| crystal | space group | case | functional | remark | result |
|---|---|---|---|---|---|
| amorphous In-Ga oxide (In:Ga = 3:1) | - | O atom (bonded to 2 In and 1 Ga; to 3 In and 1 Ga without the defect; 2.85 Å from the defect) at an O vacancy (charge 0; the missing O was bonded to 2 In and 1 Ga; nearest metals Ga at 1.6 Å, In at 2.0 Å, In at 2.2 Å, Ga at 3.0 Å and In at 3.5 Å) | HSE06 on r2SCAN geometries | such values missed their lab check; a learned potential made the glass | ¹⁷O QCC (C_Q) 3.57 MHz |
| the gas-phase reaction TiH4 + NH3 → TiH3(NH2) + H2 | - | - | transition-state theory on PBE0-D3(BJ) | not checked against measurements; the reactants first form a complex; the barrier from the reactants' complex may be much higher; at the collision or kT/h limit | log10 of the reaction frequency per molecule (s⁻¹) in 100 Pa of co-reactant at 200 °C 7.0; log10 of the reaction frequency per molecule (s⁻¹) in 100 Pa of co-reactant at 300 °C 7.0; log10 of the reaction frequency per molecule (s⁻¹) in 100 Pa of co-reactant at 400 °C 6.9 |
| the reaction cyclo[CH(SiCl3)CHCHCHCH]* → (Cp)* + SiCl3* on Ni/Si-terminated NiSi(111) | - | - | harmonic transition-state theory on RPBE//rev-vdW-DF2 | - | 200 °C forward rate constant, log10(k/s⁻¹) -1.6; 300 °C forward rate constant, log10(k/s⁻¹) 1.1; 400 °C forward rate constant, log10(k/s⁻¹) 3.0; log10 of the site-normalized backward rate constant in s⁻¹ at unit coverages, 300 °C -4.4; common logarithm of the reaction probability per molecule striking the surface from the gas at 300 °C -14.1 |
| the first transition state in the aqueous cleavage of the Si-O bond of Si(OSiH3)2(NH2)-OSiH3 (a cluster model of silicon oxynitride) by HF with H3O⁺ | - | 3 further explicit waters, etchant at 1 mol/L, its parts already together, associative path; at this point: Si-F forms and 2 H transfers | B3LYP-D4/C-PCM | - | Si–O distance to the leaving group 1.607 angstrom; imaginary frequency magnitude 209 cm-1; length of the partially formed Si-F bond 2.356 angstrom; ∠(incoming group···central atom–leaving group) 82 ° |
| thermal ALD of RuSi on Ru/Si-terminated CsCl-type RuSi(110) from Ru(acac)3, then Si2H6 | - | doses: 10 Pa for 2 s then 100 Pa for 10 s, with 5 s purges, acac: acetylacetonate | a mean-field microkinetic model on rev-vdW-DF2 (worse than guessing on published processes) | this model missed its lab check; the model has no sink for the precursor's carbon, so any that stays limits growth; saturation is unsure, as dense layers rebuild the surface; no growth of RuSi, with solid SiO2 favoured; that may be false, as this functional puts deposition too far uphill | net GPC (Ru, 100 °C) 0.00 atoms/nm²; net GPC (Si, 100 °C) 0.00 atoms/nm²; net GPC (Ru, 200 °C) 0.00 atoms/nm²; net GPC (Si, 200 °C) 0.00 atoms/nm²; net GPC (Ru, 300 °C) 0.00 atoms/nm²; net GPC (Si, 300 °C) 0.00 atoms/nm² |
| single gas-phase pair of neutral Cl and Lu atoms | - | lowest electronic state found, relative to the separate atoms | scalar-relativistic Hartree-Fock | not checked against measurements | interatomic potential at 0.7 Å 529.1 eV; interatomic potential at 0.8 Å 328.8 eV; interatomic potential at 0.9 Å 207.5 eV; interatomic potential at 1 Å 132.4 eV; interatomic potential at 1.1 Å 87.22 eV; interatomic potential at 1.2 Å 59.01 eV |
| non-crystalline In-Ga oxide of metal composition In:Ga = 1:5 | - | O atom (neighbours Ga at 1.82 Å (which has 3 O), Ga at 2.04 Å (5 O), In at 2.14 Å (5 O); 3.03 Å from the defect) at an O vacancy (charge +1; the missing O was bonded to 3 Ga; nearest metals Ga at 1.8 Å, Ga at 2.2 Å, Ga at 2.4 Å, Ga at 3.4 Å and Ga at 3.5 Å) | r2SCAN | not checked against measurements; a learned potential made the glass; this form is never the stable one in HSE06 | isotropic ¹⁷O hyperfine constant a_iso -33.2 MHz; smallest-magnitude ¹⁷O A-tensor principal component -20.9 MHz; principal value of A(¹⁷O) with the second-largest magnitude -21.3 MHz; ¹⁷O hyperfine tensor eigenvalue of greatest magnitude -57.4 MHz |
| a-SiO₂ with a surface OH coverage of 4.1 per nm² | - | reaction [C2H3O2]* + Ta(NMe2)5 → NMe2* + [C2H3O2]Ta(NMe2)4 (Ta(NMe2)5 = pentakis(dimethylamido)tantalum) at a full inhibitor layer of acetic acid (bound by AcOH + OH* → C2H3O2* + H2O; 3.4 per nm²), 1.45 nm² cell, gas at 10 Pa | transition-state theory on optB88-vdW//r2SCAN+rVV10 | not checked against measurements; from a constrained structure, not a true saddle; one patch of a glass that a learned potential made; the slab has a lower form; with estimated vibrations | decadic logarithm of the rate coefficient in s⁻¹ for reaction out of the adsorbed state at 250 °C -8.2 |
| SiH₂CH₂CHCH₂(a) → CH₂CHCH₂(a) + SiH₂(a), CoSi(100), Co/Si termination | - | - | optB88-vdW//rev-vdW-DF2 | not checked against measurements | ΔE_rxn (species adsorbed separately) 0.32 eV |
| gas-phase reaction Pt(PF3)2 → Pt(PF3) + PF3 | - | - | CCSD(T)//PBE0-D3(BJ) | not checked against measurements | bond strength as the dissociation enthalpy at T = 298 K 172.4 kJ/mol |
| La₂Sn₅ | Cmmm | r2SCAN structure, axes a < c < b | r2SCAN + spin-orbit coupling + Boltzmann transport with a constant mean free path | not checked against measurements | transverse Lorentz-force magnetoresistance Δρ/ρ (mean over three axes, B × MFP = 100 T nm) 9.9 %; transverse Lorentz-force magnetoresistance Δρ/ρ (mean over three axes, B × MFP = 1000 T nm) 170 %; longitudinal orbital MR (three-axis average, field × mean free path = 100 T nm) 4.7 %; longitudinal orbital MR (three-axis average, field × mean free path = 1000 T nm) 44 % |
| beta-gallium sesquioxide | C2/m | Ti(Ga) defect, octahedral Ga site, charge +1, no free-carrier scattering, 1e20 defects/cm³ | r2SCAN + T-matrix and Boltzmann transport | this method missed its lab check on dopants that give free carriers; the change in the bonds probably reaches beyond the atoms calculated; the longest shear waves are probably too slow | average phonon-defect scattering rate at 1 THz due to the mass difference only 0.0077 ns⁻¹ |
| a vacancy of Se in free-standing monolayer SnSe (puckered) | - | - | rev-vdW-DF2 | not checked against measurements | energy of formation when neutral, from solid selenium 1.87 eV; ΔEf, neutral charge state, Sn-rich conditions 1.19 eV; ΔEf, neutral charge state, Se-rich conditions 1.87 eV |
| ordered Hf₀.₅Zr₀.₅O₂ | P-1 | Ta(Hf) defect, an ordered alloy | r2SCAN with HSE06 band edges | such peaks were too low in GaN; this method missed its lab check on levels | emission maximum assuming radiative hole capture by a center of charge 0 3.76 eV |
| gas-phase dissociation MoO2Cl(NMe2) → MoO2Cl + NMe2 | - | - | r2SCAN-D4//ωB97X-D3(BJ) | not checked against measurements | bond dissociation energy (BDE) at 0 K 3.63 eV |
| amorphous HfO2 with 6.7 OH per nm² | - | reaction MoCl5 → MoCl4* + Cl* at a full inhibitor layer of bis(dimethylamino)dimethylsilane (bound by SiMe2(NMe2)2 + H* → SiC4H12N* + C2H7N; 1.7 per nm²), 1.19 nm² cell, gas at 10 Pa | transition-state theory on optB88-vdW//r2SCAN+rVV10 | not checked against measurements; a higher saddle may lie on the way; a surface atom is drawn up, over an unknown barrier; an unconfirmed saddle; one patch of a glass that a learned potential made; with estimated vibrations | lg(k_rev/s⁻¹), T = 400 °C 0.5 |
| Cl-terminated Si₀.₅Ge₀.₅(100)-(2×1) (one Cl per dimer atom) | - | reaction Cl* + B2H6 → H* + B2H5Cl, 1.22 nm² cell, gas at 10 Pa | transition-state theory on r2SCAN+rVV10 | this method missed its lab check on sticking probabilities; a lower path may exist; one random arrangement of the alloy | Arrhenius Ea of the reaction from the adsorbed state at 250 °C 1.66 eV; base-10 logarithm of the Arrhenius A factor for reaction from the adsorbed precursor state in s⁻¹ at 250 °C 11.0; decadic logarithm of the rate coefficient in s⁻¹ for reaction out of the adsorbed state at 250 °C -4.9; lg(k_rev/s⁻¹), T = 250 °C 0.2; log10 γ (γ = reaction probability per collision) at 250 °C -18.2 |
| rhombohedral LaAlO3 | R-3c | Sn on Al's site | r2SCAN | - | distance between Sn and its nearest neighbor O in the +1 charge state 2.00 angstrom; displacement of Sn from the lattice site in charge state +1 0.00 angstrom |
| amorphous InGaZnO4 of low density (4.75 g/cm³) | - | Zn atom (bonded to 4 O; 2.73 Å from the defect) at interstitial H (charge -1; as a hydroxyl; nearest metals Ga at 2.5 Å, Zn at 2.7 Å, In at 2.8 Å, In at 3.1 Å and In at 3.1 Å) | r2SCAN | such values missed their lab check; a learned potential made the glass; metals trap two of the electrons, and in HSE06 such forms are almost never as stable as charge +1; includes a lasting rearrangement of the glass | QCC C_Q for Zn-67 -24.9 MHz; asymmetry ηQ of the quadrupole coupling tensor 0.75 |
| gas-phase DEA reaction AlHF + e⁻ → AlH + F⁻ | - | - | r2SCAN-D4//ωB97X-D3(BJ) | not checked against measurements | 0 K thermochemical threshold energy 2.27 eV |
| an N dangling bond (backed by two Si) near the interface of nitrided SiO2 on Si(001) | - | 1.9 Å into the amorphous SiO2 from interface 2, total charge 0, reaction: N-H → bare N + H in a nearby bond | HSE06 + transition-state theory with a kT/h prefactor | one path at one site in one model; not checked against measurements | decadic logarithm of the forward rate constant in 1/s, corrected for zero-point energy, at 125 °C -32.6; decadic logarithm of the forward rate constant in 1/s, corrected for zero-point energy, at 400 °C -13.8; log10 kr (s⁻¹, ZPE-corrected, T = 125 °C) 3.9; log10 kr (s⁻¹, ZPE-corrected, T = 400 °C) 7.8 |
| β-Si₃N₄(0001) with NH₂ and NH coverages of 6.0 and 6.0 nm⁻² | - | band of the Hf-N stretch of N bonded to two C and Hf (mixed with the torsion of CH3 bonded to N; one mode per cell) at the reacting site after the step N-H* + HfCp(NMe2)3 → N-Hf(C5H5)(NMe2)2* + HNMe2, 1.5 nm² cell | PBEsol | such values missed their lab check in r2SCAN+rVV10; the product may have lower forms; less sure, as it couples to atoms that were held | ν̃_harm 296 cm-1 |
| gas-phase dissociative electron attachment e⁻ + Ag(PMe3) → Ag⁻ + PMe3 | - | - | CCSD(T)//ωB97X-D3(BJ) | not checked against measurements | 0 K thermochemical threshold energy -0.76 eV |
| reaction Ru(chd)* → Ru* + chd* on Al-terminated RuAl(100) precovered with 9.3 Al per nm² | - | 1.07 nm² cell, chd: 1,3-cyclohexadiene | RPBE//rev-vdW-DF2 | this method puts whole depositions too far uphill | ΔE_rxn (species adsorbed separately) 0.89 eV |